Computed values

Sn8SSe4Te3 [Pm] by r2SCAN+rVV10 -> mean distance from the Sn site to its 3 nearest neighbours 2.831 Å